First-principles data

Crystal  Case  Method  Remark  Result
Ru(EtCp)2 adsorbed on fluorinated α-Al2O3(0001), with 15.3 bridging F per nm²  coverage 0.73 per nm², intact  r²SCAN+rVV10  -  slab deformation energy 0.00 eV; energy cost of distorting the adsorbate from its free geometry to its adsorbed geometry 0.01 eV; interaction energy between the distorted adsorbate and distorted surface -0.62 eV; non-local dispersion part of the adsorption energy -0.50 eV
2,4-dimethyl-1,3-pentadiene adsorbed on α-cristobalite SiO2(101) with 4.9 single silanols per nm²  coverage 0.61 per nm², intact  r²SCAN+rVV10  -  slab deformation energy 0.11 eV; energy cost of distorting the adsorbate from its free geometry to its adsorbed geometry 0.03 eV; interaction energy between the distorted adsorbate and distorted surface -0.87 eV; non-local dispersion part of the adsorption energy -0.35 eV
SiI4(ads) on TiN(111) with NH termination, one NH on every next nitrogen lattice site  coverage 1.08 per nm², intact  r²SCAN+rVV10  an idealized termination  slab deformation energy 0.02 eV; energy cost of distorting the adsorbate from its free geometry to its adsorbed geometry 0.14 eV; interaction energy between the distorted adsorbate and distorted surface -0.94 eV; non-local dispersion part of the adsorption energy -0.48 eV; ΔZPE_ads -0.01 eV; maximum harmonic frequency of the adsorbate 377 1/cm
SiH2(NMe2)2 adsorbed on Si(100)-(2×1), with one OH and one H on each dimer, and every OH on the same side of the row  coverage 0.85 per nm², intact  r²SCAN+rVV10  -  slab deformation energy 0.27 eV; energy cost of distorting the adsorbate from its free geometry to its adsorbed geometry 0.14 eV; interaction energy between the distorted adsorbate and distorted surface -1.29 eV; non-local dispersion part of the adsorption energy -0.42 eV
Ta(NMe2)5 adsorbed on amorphous HfO2 with 6.7 OH per nm²  coverage 0.84 per nm², intact  r²SCAN+rVV10  one small patch, and a learned potential made the glass; a bond of the surface opens  slab deformation energy 1.22 eV; energy cost of distorting the adsorbate from its free geometry to its adsorbed geometry 1.80 eV; interaction energy between the distorted adsorbate and distorted surface -4.73 eV; non-local dispersion part of the adsorption energy -0.82 eV
EtSH adsorbed on bare bixbyite In2O3(111)  coverage 0.56 per nm², intact  r²SCAN+rVV10  at best metastable, as a reacted form is lower in r2SCAN+rVV10  slab deformation energy 0.14 eV; energy cost of distorting the adsorbate from its free geometry to its adsorbed geometry 0.01 eV; interaction energy between the distorted adsorbate and distorted surface -1.21 eV; non-local dispersion part of the adsorption energy -0.32 eV
β-Si3N4(0001) surface bearing 6.0 OH and 6.0 NH per nm², with adsorbed ZrCl4  coverage 0.67 per nm², intact  r²SCAN+rVV10  the surface is metastable, as it has a lower form; a bond of the surface opens  slab deformation energy 1.96 eV; energy cost of distorting the adsorbate from its free geometry to its adsorbed geometry 1.70 eV; interaction energy between the distorted adsorbate and distorted surface -5.07 eV; non-local dispersion part of the adsorption energy -0.42 eV; ΔZPE_ads 0.02 eV; maximum harmonic frequency of the adsorbate 424 1/cm
Hf(NEtMe)4 adsorbed on 4H-SiC(0001), with one H on each top Si atom  coverage 0.64 per nm², intact  r²SCAN+rVV10  -  slab deformation energy 0.00 eV; energy cost of distorting the adsorbate from its free geometry to its adsorbed geometry 0.03 eV; interaction energy between the distorted adsorbate and distorted surface -0.63 eV; non-local dispersion part of the adsorption energy -0.56 eV
AlMe3 adsorbed on bare hexagonal La2O3(0001)  coverage 0.83 per nm², intact  r²SCAN+rVV10  -  slab deformation energy 0.22 eV; energy cost of distorting the adsorbate from its free geometry to its adsorbed geometry 0.46 eV; interaction energy between the distorted adsorbate and distorted surface -3.23 eV; non-local dispersion part of the adsorption energy -0.41 eV
C2H6 adsorbed on fluorinated rutile TiO2(110), with 5.2 terminal F and 5.2 bridging F per nm²  coverage 0.87 per nm², intact  r²SCAN+rVV10  the surface is metastable, as it has a lower form  slab deformation energy 0.00 eV; energy cost of distorting the adsorbate from its free geometry to its adsorbed geometry 0.00 eV; interaction energy between the distorted adsorbate and distorted surface -0.21 eV; non-local dispersion part of the adsorption energy -0.16 eV
adsorbed GeCl2 on bare Cu(111)  coverage 1.14 per nm², intact  r²SCAN+rVV10  at best metastable, as a reacted form is lower in r2SCAN+rVV10  slab deformation energy 0.06 eV; energy cost of distorting the adsorbate from its free geometry to its adsorbed geometry 0.49 eV; interaction energy between the distorted adsorbate and distorted surface -2.43 eV; non-local dispersion part of the adsorption energy -0.45 eV; ΔZPE_ads 0.01 eV; maximum harmonic frequency of the adsorbate 260 1/cm
InMe3 adsorbed on bare α-MoO3(010)  coverage 0.77 per nm², intact  r²SCAN+rVV10  the gap nearly closes, so it's sensitive to the cell and method; at best metastable, as a reacted form is lower in r2SCAN+rVV10  slab deformation energy 0.05 eV; energy cost of distorting the adsorbate from its free geometry to its adsorbed geometry 0.06 eV; interaction energy between the distorted adsorbate and distorted surface -0.75 eV; non-local dispersion part of the adsorption energy -0.33 eV